Computed values

Q: What does r²SCAN on r²SCAN+rVV10 geometries give for P3̅m1 HfS2 with Re at 1.7×10²¹ cm⁻³ on 11.1% of Hf sites (bulk layered structure, periodically repeated neutral impurities, r2SCAN+rVV10 lattice of the pure host, spin-orbit coupling not included) (remark: not checked against measurements)?
A: The projection of the CBM state onto Re is 23 % and the spin splitting at the bottom of the conduction band (E_minority − E_majority) is -0.451 eV.